r2SCAN+rVV10 run on CaSn2Bi (P4/mmm) finished: formation energy = -0.40 eV/atom
r2SCAN+rVV10 run on Sr2BiSb2 (Immm) finished: states at the Fermi level = 0.42 per eV per atom